Simulation summary

We ran r2SCAN on a random alloy of Al3.5Fe0.5C3 (space group R-3m) and found that its volume per atom is 11.5 Å3/atom.
When the (111) surface of rock-salt CsH (space group Fm-3m) (ending in half a plane of Cs over H) is calculated with r2SCAN+rVV10, the mean tensile surface stress (τ11 + τ22)/2 is -0.1 N/m.
We ran r2SCAN with HSE06 band edges on S vacancy in MgS (space group R3m) (site 3a at 0 0 0.31) and found that its 300 K emission peak width (FWHM) for capture of a VBM hole by the +1 charge state is 0.65 eV.
When ordered BaGa0.5Al0.5 (space group R3m) is calculated with r2SCAN+rVV10, the E_exfol is 41.8 meV/Å², the energy per atom required to isolate a layer from the bulk is 181 meV per atom, the Fermi-level DOS of the isolated layer is 1.33 per eV per atom, the monolayer work function is 2.70 eV and the layer height h from lowest to highest nucleus is 4.72 Å.
When an antimony-for-germanium substitution in InLaGeS4 (space group P2_1) is calculated with r2SCAN+rVV10 with HSE06 band edges, the (+/0) level relative to the valence band maximum is 0.61 eV, the (+/0) level's depth below the conduction band minimum is 1.56 eV, the (0/-) level relative to the valence band maximum is 0.76 eV and the (0/-) level's depth below the conduction band minimum is 1.41 eV.
We ran HSE06 on sodium diffusing interstitially in molybdenum disulfide (space group P6_3/mmc) (bulk 2H, +1 charge state) (remark: r2SCAN's barrier changed by -0.16 eV from the smaller supercell to the larger, so it may not be converged in the cell's size) and found that its migration energy in the (0 0 1) plane is 1.07 eV.
When the (1 0 0) surface of SiTeS (space group P2_1/c) (Te-terminated, with S beneath) is calculated with r2SCAN+rVV10, the surface relaxation Δz of the outer Te atoms (relative to the slab center, outward positive) is 0.01 Å.
We ran r2SCAN+rVV10 on Sn3Ge2Te6 (space group R-3m) and found that its relaxation strain of the exfoliated layer is -0.7 %, its bulk interlayer spacing is 21.17 Å and its minimum interlayer atom–atom distance is 3.82 Å.
When a vacancy of In next to interstitial F in bixbyite In2O3 (space group Ia-3) is calculated with HSE06 (remark: v_In–F_i(-2) can rearrange into a lower defect; the host may rearrange around v_In–F_i(-2); v_In–F_i can rearrange into a lower defect), the net spin magnetic moment ms at defect charge -2 is 0 μ_B.
We ran r2SCAN+rVV10 on the (001) surface of Sb2S3 (space group C2/m) (ending in S over S and Sb) and found that its mean tensile surface stress (τ11 + τ22)/2 is 0.0 N/m.
When the (0 2 1) surface of ScTeSe (space group Cmcm) (Se-terminated, with Te beneath) is calculated with r2SCAN+rVV10, the surface energy is 0.39 J/m2.
When a manganese-for-tantalum substitution in TaBi3O7 (space group P-1) (Wyckoff 1b, (x, y, z) = (0, 0, 0.5)) is calculated with r2SCAN with HSE06 band edges (remark: further charges may be stable), the ZPL (h⁺ capture at q = -2) is 1.95 eV, the reorganization energy for hole capture by the q = -2 defect is 1.02 eV, the average vibrational quantum for hole capture by a center of charge -2 is 60 meV, the lower limit of the Huang-Rhys parameter for hole capture at q = -2 is 16.8, the classical activation energy for non-radiative capture of a hole by the defect with charge -2 is 0.21 eV and the photoluminescence peak energy for radiative recombination of a valence-band hole with the defect in charge state -2 is 0.93 eV.
When Sb at infinite dilution in SnSc3C (space group Pm-3m) is calculated with r2SCAN (remark: it replaces Sn; with a chemical potential of -2.75 eV for the replaced atom), the solution energy relative to the elemental solute is -2.78 eV.
We ran r2SCAN with HSE06 band edges on a phosphorus-for-silicon substitution in barium hexafluorosilicate (space group R-3m) and found that its (+/-) level relative to the valence band maximum is 6.69 eV and its (+/-) level's depth below the conduction band minimum is 3.48 eV.
When the complex formed by a fluorine-for-oxygen substitution and a nitrogen vacancy defect in sinoite (disilicon dinitride oxide) is calculated with HSE06 (remark: F_O–v_N can rearrange into a lower defect; at or just beyond a band edge in HSE06), the (2-/3-) level relative to the valence band maximum is 6.84 eV and the (2-/3-) level's depth below the conduction band minimum is -0.24 eV.
We ran r2SCAN+rVV10 on the (1 1 0) surface of La4N2Se3 (space group C2/c) (LaN-terminated, with Se beneath) and found that its surface energy is 0.96 J/m2.
We ran r2SCAN on the (1 0 1) surface of BiEu2S4 (space group Pnma) (Bi-terminated, with S and Eu beneath) and found that its surface energy is 0.68 J/m2.
When a neutral yttrium vacancy defect in Y2CoS2O14Te2 (space group P-1) (Y-rich growth conditions) is calculated with r2SCAN+U, the defect formation enthalpy ΔHf is 13.47 eV.
When a neutral Sr vacancy in Ba6Sr2Mg (space group C2/m) (Sr-rich) is calculated with r2SCAN (remark: ends as Mg on Sr's site beside a vacancy of Mg), the defect formation enthalpy ΔHf is 0.71 eV.
We ran r2SCAN with HSE06 band edges on a tungsten-for-tantalum substitution in TaLi5O5 (space group C2/m) and found that its number of unpaired electrons in the +1 charge state is 0.00, its number of unpaired electrons in the 0 charge state is 1 and its number of unpaired electrons in the -1 charge state is 2.
We ran r2SCAN+rVV10 with HSE06 band edges on a bismuth vacancy defect in Bi6TeO12 (space group R-3) (optimal growth conditions for forming the defect) and found that its defect formation energy with EF halfway between the VBM and CBM is 2.15 eV.
When the (1 1 0) surface of Al10Fe2Ce (space group Cmcm) (terminated by 3 Al, with 2 Al beneath) is calculated with r2SCAN, the E_vac − EF is 3.94 eV.
When the (110) surface of half-Heusler TbNiSb (space group F-43m) (ending in TbNiSb over TbNiSb, from the bulk band edges) is calculated with HSE06 (remark: 4f levels left out), the electron affinity is 3.25 eV.
We ran r2SCAN on the (1 1 0) surface of spinel MgYb2S4 (YbMgS2-terminated, with YbS2 beneath, from the bulk band edges) and found that its E_vac − E_VBM is 5.88 eV.